CF adsorbed on the W(110) surface / rev-vdW-DF2 / minimum bond length from adsorbed-species carbon to surface tungsten: 2.09 Å / intra-adsorbate C–F bond length: 1.37 Å
amorphous-phase InGaZnO4, O atom (neighbours Ga at 1.84 Å (which has 4 O), Zn at 1.92 Å (3 O), Zn at 1.94 Å (5 O); 2.42 Å from the defect) at interstitial H (charge 0; as H on metal; nearest metals Zn at 1.7 Å, Zn at 2.0 Å, Ga at 2.7 Å, Zn at 2.9 Å and In at 3.2 Å) / HSE06 on r2SCAN geometries (remark: a learned potential made the glass; this form is never the stable one in HSE06) / Ns↑ − Ns↓ in the atom's PAW sphere: 0.004 electrons / p-orbital spin population in the atom's PAW sphere: 0.130 electrons
the reaction SiH4* → SiH3* + H* on Rh(111) precovered with 1.3 acac per nm², 1.57 nm² cell, acac: acetylacetonate / rev-vdW-DF2 (remark: this method missed its lab check on clean surfaces' barriers; it may split as it lands; the path may rise further; only an estimate, as no saddle converged; further bonds break past the saddle) / Ea from the adsorbed reactant: 0.00 eV
hydroxylated α-cristobalite SiO2(101) surface with a single-silanol density of 4.9 OH/nm², etch step (*O)3Si(OH) + SF4(g) → (*O)3SiF + SF3(OH)(g) (SF4 replacing OH), 1.63 nm² supercell / rev-vdW-DF2//r2SCAN+rVV10 (remark: r2SCAN+rVV10 missed its lab check on barriers) / ΔE‡ relative to the adsorbed state: 0.78 eV / ETS − E_separated reactants: 0.40 eV / backward barrier from the adsorbed product state: 0.84 eV / overall activation energy with desorption included, taken as the largest climb from any state to a later one: 0.78 eV
two-atom system of uncharged Na and Al in free space, lowest state found, referenced to the free atoms / scalar-relativistic PBE0 (remark: not checked against measurements) / potential energy of interaction with the atoms 2.4 Å apart: -0.135 eV / potential energy of interaction with the atoms 2.6 Å apart: -0.450 eV
gaseous MoCpBr⁺, quartet, cation of: bromo(cyclopentadienyl)molybdenum / B2GP-PLYP-D3(BJ)//ωB97X-D3(BJ) (remark: the doublet is spin-contaminated, so the true gap may differ much) / Eel(doublet) − Eel(quartet): 0.57 eV
gaseous GaH2(NEt2)⁺, doublet, cation of: (diethylamido)dihydridogallium / ωB97X-D3(BJ) / zero-point energy: 4.165 eV
GaN in P63mc, no. 186, Sb_N at the (10-10) IDB* inversion domain boundary, charge state 0 / DFT-r2SCAN (remark: not checked against measurements) / segregation energy at the site closest to the fault plane (negative = bound): 0.181 eV / minimum segregation energy among sites near the fault, negative if attractive: -0.043 eV
the reaction CH3CC* → CH2CC* + H* on Mo(110) / rev-vdW-DF2 (remark: not checked against measurements) / ΔE_rxn (species adsorbed separately): 0.16 eV
the reaction cyclo[CH(O)CHCH2CH2CHCH]* + O* → cyclo[CH(O)CHCH2CHCHCH]* + OH* on Ir(111) / rev-vdW-DF2 (remark: a lower path, on which other bonds change too, may exist) / breaking C-H bond distance at the TS: 1.35 Å / H-O bond length in the transition state (forming bond): 1.23 Å / abs(ν_imag) at the TS, rigid slab: 1179 cm^-1 / net Bader charge on the adsorbate in the activated complex: -1.03 e / ΔZPE‡ (forward): -0.14 eV
Y-substituted Pbca Hf0.5Zr0.5O2 (antipolar orthorhombic), Y/(all cations) = 6.25%, compensating O vacancy site fraction = 1.56%, lattice-matched to the polar phase's (001) plane under -3% biaxial strain, own minimum-energy orientation, cation disorder from a single Hf15Zr15Y2O63 SQS / r2SCAN+rVV10 / Y effective coordination number: 6.4 / average bond length lav of Y: 2.249 Å / Hf effective coordination number: 6.8 / average bond length lav of Hf: 2.126 Å / Zr effective coordination number: 6.7 / average bond length lav of Zr: 2.138 Å
clean NiAl(110) surface, recoil ejection of Al from the surface, kick along the outward normal to the Al atom, which has 6 Al-Ni and 4 Al-Al bonds to the surface and is outermost, 0.92 nm² cell at 0 K, one trajectory after a recoil of 6.623 eV / r2SCAN molecular dynamics / atomic-sphere magnetic moment of the Al at t = 72.89 fs: 0.00 μB / atomic-sphere magnetic moment of the Al at t = 87.97 fs: 0.00 μB